First-principles data

We ran r2SCAN on the (10-1) surface of Mg2NiGe2 (C2/m) (no spin) and found that its WF is 3.98 eV.